Formula  Symmetry  Case  Method  Remark  Result
beta-Si3N4  -  Ag_i, charge -2, spin 1/2, about Cs symmetry, nucleus: N with 3 Si at 1.67 to 1.74 Å, 3.98 Å from the atom with the most spin  DFT-HSE06  this charge is never the stable one  ¹⁴N isotropic hyperfine coupling constant 6.63 MHz; nitrogen-14 anisotropic hyperfine parameter (A∥ − a)/2 0.54 MHz; ¹⁴N nuclear quadrupole coupling constant -1.51 MHz; quadrupolar asymmetry parameter ηQ 0.56; N↑ − N↓ in the atom's Voronoi cell 0.010 electrons; s-projected spin magnetization within the atom's PAW sphere 0.002 electrons
wurtzite GaN  -  Al_Ga–Fe_Ga, charge 0, spin 5/2, about C1 symmetry, nucleus: N with 3 Ga at 1.95 Å and 1 Fe at 1.97 Å, 1.97 Å from the atom with the most spin  r²SCAN on HSE06 geometries  in a test radical the isotropic part was over 25% off the all-electron value  ¹⁴N isotropic hyperfine coupling constant 6.41 MHz; nitrogen-14 anisotropic hyperfine parameter (A∥ − a)/2 1.01 MHz
w-AlN  -  Mg_Al–H_i, charge -1, spin 1/2, about Cs symmetry, nucleus: N with 3 Al at 1.84 to 1.87 Å, 1 Mg at 2.04 Å and 1 H at 2.07 Å, 2.07 Å from the atom with the most spin, mean of 2 alike  DD-PBE0 on HSE06 geometries  this charge is never the stable one  ¹⁴N isotropic hyperfine coupling constant 19.6 MHz; nitrogen-14 anisotropic hyperfine parameter (A∥ − a)/2 4.92 MHz; ¹⁴N nuclear quadrupole coupling constant -0.71 MHz; N↑ − N↓ in the atom's Voronoi cell 0.091 electrons
BN  F-43m  Mg_B–V_B, charge -1, spin 1/2, about C1 symmetry, nucleus: N with 4 B at 1.56 to 1.58 Å, 2.43 Å from the atom with the most spin  r²SCAN on HSE06 geometries  the ground state is unsure; in a test radical the isotropic part was over 25% off the all-electron value  ¹⁴N isotropic hyperfine coupling constant 7.91 MHz; nitrogen-14 anisotropic hyperfine parameter (A∥ − a)/2 2.73 MHz